Simulation summary

1. Mo (Im-3m, #229), cleavage through a sheet of Be on Mo sites in the (100) plane, beryllium sheet concentration 2.52/nm², equivalent to 1 in every 4 primitive planar cells, neutral supercell, split at an interlayer distance of 1.58 Å: RPBE on rescaled r²SCAN geometries (remark: the same calculation in r2SCAN missed its lab check; may be of another magnetic state) change in the relaxed work of separation per Be atom (its segregation energy from the crystal to the new surface, negative if it embrittles) -1.35 eV, relative change in the relaxed work of separation (from the pure crystal's) -9.0 %